{"compound": "LiSrCl3", "space_group": "Pnma", "method": "r²SCAN", "calculated minimum direct band gap [eV]": 6.58}
{"compound": "wurtzite GaN", "space_group": "P63mc", "method": "Slack's formula on r2SCAN+rVV10's elastic constants", "Slack-model lattice thermal conductivity κL at room temperature [W m⁻¹ K⁻¹]": 41.3, "measured": "thermal conductivity = 2 W/(cm K) (approximate)"}
{"compound": "(100)-oriented Rb3Hg4Bi2 surface", "space_group": "C2/m", "method": "GGA-PBEsol", "surface energy per unit area [J/m2]": 0.3}
{"compound": "LiTiCoSn", "space_group": "F-43m", "method": "r²SCAN", "total magnetic moment per atom [μB/atom]": 0.0}